formula; symmetry; system; functional; remark; result
Cd2PCl; P3m1; -; GGA-PBEsol; -; "mass density 4.420 g/cm³; average distance from each atom to its closest neighbor 2.530 Å; unit cell dimension a 4.293 Å; c 6.854 Å; average distance from the Cd site to its 4 nearest neighbors 2.644 Å"
RbCdI3; P63mc; -; PET-OMAD-S+D3(BJ) (machine-learned potential); -; ΔE_f -1.2 eV/atom
ordered InAs₀.₅Sb₀.₅; R3m; -; GGA-PBE; -; ΔE_f -0.2 eV/atom
antiperovskite La₃AlC; -; -; GGA-PBE; -; average volume per atom 29 Å³ per atom
Mg₂CuGeO₄; Cm; -0.75% uniaxial deformation along [001]; rev-vdW-DF2; -; average volume per atom 10 Å³ per atom
CdHgS2; P3m1; -; SevenNet-l3i5 (machine-learned potential); -; average volume per atom 27 Å³ per atom
WSe₂; -; two-dimensional (2D) nanosheet; GGA-PBE; -; E_vac − E_CBM 3.5 eV
Sr₂HfTiO₆; Pmm2; +4.5% [010]/[100] shear strain; GGA-PBEsol; doubtful; hole eff. mass (directional harmonic avg.) 1.276 m_0